First-principles data

PBEsol gives MgZnSe2 in P-4m2 (+0.5% biaxial strain in the (100) plane) an electron band mass of 0.13 m₀.

RPBE predicts that monoclinic NbRuSr<sub>2</sub>O<sub>6</sub> in C2/m, #12 (ε<sub>biax</sub> = +0.8% in the (001) plane) has a DOS within ~0.2 eV of E<sub>F</sub> of 0.329 states/eV per atom, a spin polarization near E<sub>F</sub> of -81.94 % and a maximum site-projected spin moment of 0.721 μ_B.

PBEsol gives vacancy-ordered double perovskite PtCs<sub>2</sub>Cl<sub>6</sub> (under uniaxial strain of -0.5% in the [111] direction) a lattice parameter a of 10.19 angstrom, a calculated density of 4.232 g/cc, a mean distance to the closest neighbouring atom of 2.606 angstrom, a minimum first-shell coordination distance d<sub>min</sub> of Pt of 2.323 angstrom, a longest Pt–X distance (X = first-shell neighbor) of 2.323 angstrom and an average Poisson strain of 0.128 %. Experimentally, unstrained PtCs2Cl6 (Fm-3m) has a density of 4.197 g/cm³. Experimentally, unstrained PtCs2Cl6 (cubic, Fm-3m) has a = 10.19 Å (powder X-ray diffraction).

PBE+U gives monoclinic VTlLi<sub>2</sub>O<sub>4</sub> in P2/c, #13 a mean atomic volume of 11 Å³/atom.